Computed values

Within harmonic transition-state theory on r2SCAN+rVV10//rev-vdW-DF2, CHCHCH(O)CHCCC(ads) → CCHCH(O)CHCCC(ads) + H(ads) on the Ru(10-11) surface (remark: the same calculation in rev-vdW-DF2 missed its lab check on barriers) is found to have a log₁₀ of the forward rate constant k<sub>f</sub> (s⁻¹) at 200 °C of 11.4, a log₁₀ of the forward rate constant k<sub>f</sub> (s⁻¹) at 300 °C of 11.7, a log₁₀ of the forward rate constant k<sub>f</sub> (s⁻¹) at 400 °C of 12.0 and a log10 of the reverse reaction rate per site in s⁻¹ at unit coverages and 300 °C of 3.5. Within harmonic transition-state theory on rev-vdW-DF2, the Ir(111) surface reaction step Zn(C<sub>2</sub>H<sub>5</sub>)<sub>2</sub>(s) + IrCl(CO)<sub>3</sub>(s) → Zn(C<sub>2</sub>H<sub>5</sub>)<sub>2</sub>Cl(s) + Ir(CO)<sub>3</sub>(s), with (s) denoting an adsorbed surface species (remark: this method missed its lab check on barriers; a reactant or product has no intact minimum; further bonds break past the saddle) is found to have a lg(k<sub>f</sub>/s⁻¹) at 200 °C, site-normalised, unit coverages of 12.6, a lg(k<sub>f</sub>/s⁻¹) at 300 °C, site-normalised, unit coverages of 12.6 and a lg(k<sub>f</sub>/s⁻¹) at 400 °C, site-normalised, unit coverages of 12.6. the splitting of adsorbed SiBrN(CH<sub>3</sub>)<sub>2</sub> into adsorbed SiN(CH<sub>3</sub>)<sub>2</sub> and one bromine adatom on the silicon-terminated (10-11) plane of hexagonal MoSi<sub>2</sub> was studied in harmonic transition-state theory on r2SCAN+rVV10//rev-vdW-DF2 (remark: the same calculation in rev-vdW-DF2 missed its lab check on barriers), where its log₁₀ of the forward rate constant k<sub>f</sub> (s⁻¹) at 200 °C equals 7.0, its log₁₀ of the forward rate constant k<sub>f</sub> (s⁻¹) at 300 °C equals 8.1 and its log₁₀ of the forward rate constant k<sub>f</sub> (s⁻¹) at 400 °C equals 8.9. Within harmonic transition-state theory on optB88-vdW//rev-vdW-DF2, the reaction SiFI* → SiI* + F* on Si-terminated tetragonal WSi2(112) (remark: the same calculation in rev-vdW-DF2 missed its lab check on barriers) is found to have a log₁₀ of the forward rate constant k<sub>f</sub> (s⁻¹) at 200 °C of 4.9, a log₁₀ of the forward rate constant k<sub>f</sub> (s⁻¹) at 300 °C of 6.3, a log₁₀ of the forward rate constant k<sub>f</sub> (s⁻¹) at 400 °C of 7.3 and a log10 of the reverse reaction rate per site in s⁻¹ at unit coverages and 300 °C of 3.7. the reaction AlCl3* → AlCl2* + Cl* on Al/Ni-terminated NiAl(110) precovered with 7.5 Cl per nm² (0.94 nm² cell) was studied in harmonic transition-state theory on rev-vdW-DF2 (remark: this method missed its lab check on clean surfaces' barriers; the layer rearranges into a higher form than its reference, and a lower one may exist; an adsorbed state may be short-lived; the barrier may be too high, as the path starts above the reactants' lowest state; the saddle has no imaginary mode on a rigid slab; may be too fast, as any rise to the separated fragments isn't counted), where its log₁₀ of the forward rate constant k<sub>f</sub> (s⁻¹) at 200 °C equals 3.9, its log₁₀ of the forward rate constant k<sub>f</sub> (s⁻¹) at 300 °C equals 5.4 and its log₁₀ of the forward rate constant k<sub>f</sub> (s⁻¹) at 400 °C equals 6.4. the reaction Mo(CH2CHCH2)Cp(CO)2* → Mo(cyclo[CCHCHCHCH])(CH2CHCH2)(CO)2* + H* on Mo(111) was studied in harmonic transition-state theory on RPBE//rev-vdW-DF2, where its log₁₀ of the forward rate constant k<sub>f</sub> (s⁻¹) at 200 °C equals 10.6, its log₁₀ of the forward rate constant k<sub>f</sub> (s⁻¹) at 300 °C equals 11.3, its log₁₀ of the forward rate constant k<sub>f</sub> (s⁻¹) at 400 °C equals 11.8, its log10 of the reverse reaction rate per site in s⁻¹ at unit coverages and 300 °C equals -0.9 and its log₁₀ of the surface reaction probability per collision from the gas phase at 300 °C equals 0.0. breakdown of CHCN already adsorbed on N/Ti-terminated TiN(100) into CH* and CN* was studied in harmonic transition-state theory on RPBE//rev-vdW-DF2, where its log₁₀ of the forward rate constant k<sub>f</sub> (s⁻¹) at 200 °C equals -9.0, its log₁₀ of the forward rate constant k<sub>f</sub> (s⁻¹) at 300 °C equals -5.1, its log₁₀ of the forward rate constant k<sub>f</sub> (s⁻¹) at 400 °C equals -2.3 and its log10 of the reverse reaction rate per site in s⁻¹ at unit coverages and 300 °C equals 5.7. AlH<sub>3</sub>Cl(a) → AlH<sub>2</sub>Cl(a) + H(a) on IrAl(110)-Al/Ir was studied in harmonic transition-state theory on rev-vdW-DF2 (remark: this method missed its lab check on barriers; a bond is so stretched that an adsorbate may be little more than its pieces; the barrier may be too low, as DFT didn't follow the whole path), where its log₁₀ of the forward rate constant k<sub>f</sub> (s⁻¹) at 200 °C equals 11.2, its log₁₀ of the forward rate constant k<sub>f</sub> (s⁻¹) at 300 °C equals 11.5, its log₁₀ of the forward rate constant k<sub>f</sub> (s⁻¹) at 400 °C equals 11.8 and its log10 of the reverse reaction rate per site in s⁻¹ at unit coverages and 300 °C equals 5.2.